Calculated properties

DFT (PBE) run on Fe2Co3Ni2 (I4mm, No. 107), +1.2% uniaxial deformation along [110] finished: density of states N(E) averaged over approximately EF ± 0.2 eV = 0.977 states/eV per atom, spin polarization near the Fermi level = -60.56 %, maximum site-projected spin moment = 2.536 μ_B, ΔE vs. the undeformed cell = 0.468 meV atom⁻¹, σ_uniaxial (tensile > 0) = 1.065 GPa
DFT-LDA run on Pb2ZnS2Te (I4mm), at 3 GPa finished: density of states N(E) averaged over approximately EF ± 0.2 eV = 0.206 states/eV per atom
DFT (PBEsol) run on NbMoN2 (P-6m2), at 5 GPa finished: density of states N(E) averaged over approximately EF ± 0.2 eV = 0.380 states/eV per atom
DFT (PBEsol) run on MoCo2 (Fd-3m), +1.5% uniaxial strain along [001], other dimensions held finished: density of states N(E) averaged over approximately EF ± 0.2 eV = 1.631 states/eV per atom, spin polarization near the Fermi level = -25.48 %, maximum site-projected spin moment = 0.678 μ_B, ΔE vs. the undeformed cell = 3.335 meV atom⁻¹, σ_uniaxial (tensile > 0) = 6.157 GPa